Task: estimate the r²SCAN result for Mg3CdZn2S6 [P3m1].
Answer: frequency of the lowest Γ-point optical mode (negative values denote imaginary frequencies) 35.70 1/cm, isotropic average of the lattice thermal conductivity tensor at 300 K 9.824 W/m-K, κL (⊥ c, 300 K) 12.32 W/m-K and lattice thermal conductivity (κxx + κyy + κzz)/3 at 300 K with one isotope per element 10.24 W/m-K

Task: estimate the HSE result for CuSO4 [I-4] (on the lattice of AgSO4) (remark: doubtful: the cells may be in different spin or electronic states, so their differences needn't come from the stated change).
Answer: frequency of the lowest Γ-point optical mode (negative values denote imaginary frequencies) 127.4 1/cm

Task: estimate the GGA-PBEsol result for Lu4NbV3Si4 [No. 121].
Answer: frequency of the lowest Γ-point optical mode (negative values denote imaginary frequencies) 82.81 1/cm

Task: estimate the GGA-PBEsol result for t-lanthanum niobate (+3% uniaxial strain along [001]).
Answer: frequency of the lowest Γ-point optical mode (negative values denote imaginary frequencies) 72.78 1/cm, mean electronic dielectric constant ε∞ 4.701, long-wavelength index of refraction (isotropic average) 2.168 and signed birefringence (nε − nω) -0.043
As measured, unstrained LaNbO4 (C2/c) has a refractive index of 2.2 (at 589 nm, greatest principal value).

Task: estimate the HSE result for ordered Rb0.5K0.5O [No. 15].
Answer: frequency of the lowest Γ-point optical mode (negative values denote imaginary frequencies) 62.13 1/cm

Q: What does GGA-PBEsol give for TiNb3CN3 [No. 221]?
A: The frequency of the lowest Γ-point optical mode (negative values denote imaginary frequencies) is 158.0 1/cm.

Task: estimate the LDA result for Hg2SiTe4 [I-42m].
Answer: frequency of the lowest Γ-point optical mode (negative values denote imaginary frequencies) 38.79 1/cm

Q: What does Stillinger-Weber (force field) give for Cd3Hg3S2Se4 [P3m1]?
A: The frequency of the lowest Γ-point optical mode (negative values denote imaginary frequencies) is 27.72 1/cm.

Task: estimate the GGA-PBEsol result for Li2GeMoN4 [I-4].
Answer: frequency of the lowest Γ-point optical mode (negative values denote imaginary frequencies) 232.8 1/cm, mean electronic dielectric constant ε∞ 6.296 and long-wavelength index of refraction (isotropic average) 2.509

Task: estimate the SevenNet-l3i5+D3(BJ) (machine-learned potential) result for LiZrNO [No. 59].
Answer: frequency of the lowest Γ-point optical mode (negative values denote imaginary frequencies) 98.75 1/cm

Q: What does MACE-MPA-0 (machine-learned potential) give for Pb4SnSe2Te3 [R3m]?
A: The frequency of the lowest Γ-point optical mode (negative values denote imaginary frequencies) is 25.97 1/cm.

Task: estimate the LDA result for 2H-elemental silver (-1% biaxial strain in the (11-20) plane).
Answer: frequency of the lowest Γ-point optical mode (negative values denote imaginary frequencies) 71.96 1/cm

Q: What does HSE give for Ba2SrGa2 [P-3m1]?
A: The frequency of the lowest Γ-point optical mode (negative values denote imaginary frequencies) is 59.80 1/cm.

Q: What does PET-OMat-S (machine-learned potential) give for SrSb [Immm]?
A: The frequency of the lowest Γ-point optical mode (negative values denote imaginary frequencies) is 54.67 1/cm.

Task: estimate the GGA-PBEsol result for PdAuIn2 [No. 164] (-1.5% biaxial strain in the (0001) plane).
Answer: frequency of the lowest Γ-point optical mode (negative values denote imaginary frequencies) 98.86 1/cm

Q: What does PET-OMat-S+D3(BJ) (machine-learned potential) give for PtSe2Cl6 [No. 2]?
A: The frequency of the lowest Γ-point optical mode (negative values denote imaginary frequencies) is 38.07 1/cm.